Calculated properties

Within BEEF-vdW on rescaled rev-vdW-DF2 geometries, one Ge atom filling a single Ru vacancy 2.1 Å beneath the Al/Ru-terminated (110) facet of RuAl (remark: the same calculation in rev-vdW-DF2 missed its lab check on pure metals) is found to have a Ge_Ru defect formation energy with chemical potentials from solid Ge and solid Ru of 0.64 eV and a segregation energy relative to the equivalent site 4.2 Å below the surface (negative if this site is favored) of -0.46 eV.
A Si atom (bonded to H and 3 N) of intact adsorbed SiH(NMe2)3 on amorphous Al₂O₃ surface at a coverage of 7.2 F atoms per nm² (surface coverage 0.90 nm⁻²) was studied in r²SCAN on r²SCAN+rVV10 geometries (remark: one small patch, and a learned potential made the glass; the surface is metastable, as it has a lower form), where its initial-state Bader charge of Si (no core hole) equals 2.95 e, its Bader atomic charge q(Si) in the core-hole final state, hole charge counted equals 2.65 e and its core-hole-induced increase in the adsorbate's Bader electron count (overestimates CT) equals 0.08.
interstitial N at the coincidence interface of Si-terminated NiSi2(111) with Si-terminated 3C-SiC(111) (most stable site, one solute atom per 1.13 nm², matched at 9:13 surface cells, rotated by 13.9°, SiC strained by 2.9% and 2.9%) was studied in r²SCAN (remark: an idealized interface, with no sites tried inside the SiC), where its shortest N-Si distance from the solute equals 1.69 Å, its shortest N-Ni distance from the solute equals 1.90 Å, its Bader charge of the N solute equals -2.06 e and its Voronoi polyhedral volume of the N solute atom equals 11.8 Å³.
Within HSE06-D3(BJ)//r²SCAN+rVV10 with a CCSD(T) cluster correction, the reaction Br* + H* → HBr(g) (recombinative desorption) at two neighbouring atoms of a step's edge (Ge-Br and Ge-H) on stepped silicon (001)-(2×1) surface, nonrebonded SB edge structure, all other surface sites capped by H (cell cross-section 4.73 nm² parallel to the surface) (remark: r2SCAN+rVV10 missed its lab check on barriers; a spin crossing wasn't calculated; a state with two lone dangling bonds may have a lower, spin-polarized form; the saddle may be that of another motion) is found to have an E_act of 2.67 eV and a reverse activation energy from the adsorbed products of 0.03 eV.
An O atom (bonded to 3 In; to 3 In and 1 Zn without the defect; 3.04 Å from the defect) at interstitial H (charge -1; as a hydroxyl; nearest metals In at 2.6 Å, In at 2.6 Å, In at 3.2 Å, Ga at 3.3 Å and Zn at 3.7 Å) in amorphous In-Ga-Zn-O (In:Ga:Zn = 3:1:1) was studied in r²SCAN (remark: such values missed their lab check; a learned potential made the glass; metals trap two of the electrons, and in HSE06 such forms are almost never as stable as charge +1), where its electric quadrupole coupling constant C_Q of the O-17 nucleus equals 4.41 MHz and its η (EFG) equals 0.82.
Within RPBE//r²SCAN+rVV10, the reaction C4H9S* → C4H8 + SH* at a full inhibitor layer of butanethiol (bound by BuSH → C4H9S* + ½ H2; 6.1 per nm²) on clean Cu(111) (cell footprint 1.48 nm²) (remark: r2SCAN+rVV10 missed its lab check on layers' densities and losses; a higher saddle may lie on the way; its electronic state is in doubt) is found to have a ΔE‡ of 2.37 eV.
Within r²SCAN+rVV10//rev-vdW-DF2, BH₃* dissociation to BH₂* + H* at the (111) surface of molybdenum (remark: the same calculation in rev-vdW-DF2 missed its lab check) is found to have a transition-state energy relative to the adsorbed reactant of 0.26 eV and a transition-state energy relative to the gas-phase reactant of -2.84 eV.
Within PBE0-D3(BJ), gaseous CoHF is found to have an electric dipole moment of 1.38 D, a HOMO energy level of -8.74 eV, a theoretical E_gap (HOMO-LUMO) of 5.10 eV, a zero-point correction of 20.0 kJ/mol, a S°_298 of 243 J/(mol K) and a strongest infrared absorption peak, harmonic wavenumber of 397 cm^-1.
Within rev-vdW-DF2, the reaction Ti(CH3CH(CH3)O)2(NH2)* → Ti(CH3CH(CH3)OH)(CH3CH(CH3)O)(NH)* on N/Ti-terminated TiN(100) (remark: this method missed its lab check) is found to have a transition-state energy relative to the adsorbed reactant of 1.78 eV.
Within r²SCAN+rVV10 on r²SCAN geometries, the recoil ejection of O from the surface of α-cristobalite SiO₂(101) slab bearing 4.9 fluorine atoms per square nanometer (kick 50° from the outward normal at a random open azimuth to the O atom, which has 2 O-Si bonds to the surface and lies 1.42 Å below the highest atom, 1.63 nm² cell at 0 K) (remark: not checked against measurements) is found to have an unrelaxed removal energy of neutral O (all atoms fixed) of 9.56 eV.
Within LAK + defect scattering theory, the point defect Ca_Si in rhombohedral calcium disilicide (CaSi₂) in R-3m (Wyckoff 6c site of Si, shortest interatomic distance 2.43 Å (to Si)) (remark: not checked against measurements; may not be converged with the cell's size) is found to have a direction-averaged residual resistivity per atomic percent in the dilute limit of 73.6 μΩ cm per at.%.
Within r²SCAN, interstitial O at the coincidence interface of RuAl(110) with N-terminated TiN(111) (one solute atom per 1.64 nm², matched at 13:21 surface cells, rotated by 11.3°, TiN strained by 1.7% and -1.2%) (remark: not checked against measurements; an idealized interface, with no sites tried inside the TiN) is found to have a ΔE_seg for the preferred segregation site, vs an interstitial site in bulk RuAl (<0 = bound) of -0.61 eV.
cubic Ca3 Pb1 in Pm-3m (after r2SCAN structural relaxation) was studied in r²SCAN with spin–orbit coupling (remark: its Fermi surface is small, so slight doping could change this greatly; it has a gap, or nearly one, in some functional, so may be no metal; the lattice has imaginary phonons at 295 K in one or more functionals), where its ρ₀λ figure of merit in the constant-mean-free-path approximation equals 175 ×10⁻¹⁶ Ω m².
R3m InGaZnO₄ with Ti substituted for 6.25% of the Zn atoms (7.7×10²⁰ cm⁻³) (crystal with separate Ga and Zn layers, neutral dopants in a periodic supercell, undoped r2SCAN lattice parameters, without SOC) was studied in TASK on r²SCAN geometries (remark: not checked against measurements; the Fermi level is uncertain), where its EF − E_CBM equals 1.279 eV.
Within HSE06 on r²SCAN geometries, a Zn atom (neighbours O at 1.87, 1.92, 2.16 and 2.20 Å; nearest metal Zn at 2.84 Å; 4.93 Å from the defect) at an O vacancy (charge +1; the missing O was bonded to 4 Zn; nearest metals Zn at 1.6 Å, Zn at 2.1 Å, Zn at 2.7 Å, Zn at 2.7 Å and Ga at 3.2 Å) in gallium zinc oxide (amorphous, 1 Ga per 5 Zn) (remark: not checked against measurements; a learned potential made the glass; the isotropic part lacks core polarization; this form is never the stable one in HSE06) is found to have a ⁶⁷Zn isotropic hf coupling of 7.5 MHz, a smallest-magnitude ⁶⁷Zn A-tensor principal component of 6.7 MHz, an intermediate-magnitude principal value of the ⁶⁷Zn hyperfine tensor of 7.2 MHz and a ⁶⁷Zn hyperfine tensor eigenvalue of greatest magnitude of 8.5 MHz.
An inhibitor layer of trimethylamine (bound by NMe3 → NMe3*) on a-HfO₂ slab with 6.7 surface OH per nm² (cell footprint 1.19 nm²) was studied in ωB97M-V//r²SCAN+rVV10 (remark: r2SCAN+rVV10 missed its lab check on layers' densities and losses; one more molecule would fit; one patch of a glass that a learned potential made; this layer may not form), where its coverage at saturation, defined by site exhaustion or by further molecules gaining over 0.5 eV less than the first equals 1.7 molecules per nm².
one Ne atom on free-standing graphene with a 21.8° tilt boundary of pentagons and heptagons was studied in transition-state theory on rev-vdW-DF2 on r²SCAN+rVV10 geometries (remark: not checked against measurements; rough, by a factor of ten or more; no tunnelling), where its log10(k/s⁻¹) for crossing the permeation barrier, per pore, from the gas at 1 bar and 25 °C equals -207.4 and its log10(k/s⁻¹) for crossing the permeation barrier, per pore, from the gas at 1 bar and 400 °C equals -88.8.
the aqueous oxidation of the Si-H bond of Si(SiH3)2(OH)-H (a cluster model of silicon) by H2O2 (3 further explicit waters, etchant at 1 mol/L, multistep oxidation) was studied in PBE0-D3(BJ)/SMD//B3LYP-D4 (remark: this method missed its lab check), where its ΔGRC relative to isolated reactants (T = 25 °C) equals 19.9 kJ/mol, its Gibbs free energy of the first transition state (Si-O bond formation and 3 H transfers) relative to the separated reactants at 25 °C equals 79.2 kJ/mol, its G(adduct intermediate) − G(separated reactants) at 25 °C equals 38.2 kJ/mol, its Gibbs energy of the second transition state relative to the separated reactants (H-O forms, Si-H breaks, O-O breaks and 2 H transfers, 25 °C) equals 109.1 kJ/mol and its ΔG of the product complex vs. separated reactants (25 °C) equals -416.9 kJ/mol.
Within r²SCAN on HSE06 geometries, N on Ge's site in diamond-cubic Ge in Fd-3m (at the measured lattice, charge 0, spin 1/2, about C3v symmetry, nucleus: Ge with 1 N at 2.10 Å and 3 Ge at 2.50 Å, 3.44 Å from the atom with the most spin) (remark: probably depends on the cell's size; sensitive to the k-mesh; rough, as it's sensitive to the k-mesh; the isotropic part lacks core polarization) is found to have an isotropic ⁷³Ge hyperfine constant of -4.91 MHz and a b(⁷³Ge) (hyperfine tensor with A∥ = a + 2b) of -2.22 MHz.
Within scalar-relativistic ωB97M-V, the Zn–Os pair (neutral atoms, isolated) (lowest state found, E(AB) − E(A) − E(B)) (remark: not checked against measurements; lacks spin-orbit coupling, which matters here) is found to have a two-body interaction energy at 1.6 Å separation of 11.62 eV, a two-body interaction energy at 1.8 Å separation of 4.716 eV, a two-body interaction energy at 2 Å separation of 1.510 eV, a two-body interaction energy at 2.2 Å separation of 0.271 eV and a two-body interaction energy at 2.4 Å separation of -0.151 eV.
Within scalar-relativistic Hartree-Fock, an isolated pair of neutral S and Hg atoms (lowest electronic state found, relative to the separate atoms) (remark: not checked against measurements) is found to have a two-body interaction energy at 1.3 Å separation of 39.49 eV, a two-body interaction energy at 1.4 Å separation of 26.02 eV, a two-body interaction energy at 1.5 Å separation of 17.04 eV, a two-body interaction energy at 1.6 Å separation of 11.05 eV, a two-body interaction energy at 1.8 Å separation of 4.530 eV and a two-body interaction energy at 2 Å separation of 1.911 eV.
cubic gallium phosphide (GaP) in F-43m (under [110] uniaxial tensile stress) was studied in PBEsol, where its true stress σ at a tensile strain of 1% equals 1.33 GPa, its true stress σ at a tensile strain of 2.5% equals 3.23 GPa, its true stress σ at a tensile strain of 5% equals 6.09 GPa, its true stress σ at a tensile strain of 7.5% equals 8.56 GPa, its true stress σ at a tensile strain of 10% equals 10.7 GPa and its true stress σ at a tensile strain of 12.5% equals 12.4 GPa.
Within PBEsol on HSE06 geometries, the point defect Wᵢ in wurtzite gallium nitride in P6₃mc (charge +3, spin 1/2, about Cs symmetry, nucleus: Ga with 4 N at 1.91 to 2.02 Å, 2.91 Å from the atom with the most spin) (remark: the isotropic part lacks core polarization) is found to have a gallium-69 contact hyperfine constant of 12.7 MHz and an axial hyperfine coupling constant b of ⁶⁹Ga (with A∥ = a + 2b) of 0.65 MHz.
Within HSE06 (partly with r²SCAN force constants) + T-matrix and Boltzmann transport, the point defect Sc_Zn in rhombohedral indium gallium zinc oxide (ZnInGaO₄) in R3m (ordered model, q = +1, n_def = 1×10²⁰ cm⁻³, without phonon-carrier scattering) (remark: the same calculation in r2SCAN missed its lab check on dopants that give free carriers; the defect's scattering is probably a little low; the real, disordered material conducts heat much less well) is found to have a ⟨τph-def⁻¹⟩ at 0.5 THz of 0.0028 ns⁻¹, a ⟨τph-def⁻¹⟩ at 1 THz of 0.033 ns⁻¹, a ⟨τph-def⁻¹⟩ at 1.5 THz of 0.17 ns⁻¹, a ⟨τph-def⁻¹⟩ at 2 THz of 0.76 ns⁻¹, a ⟨τph-def⁻¹⟩ at 3 THz of 22 ns⁻¹ and a ⟨τph-def⁻¹⟩ at 4 THz of 14 ns⁻¹.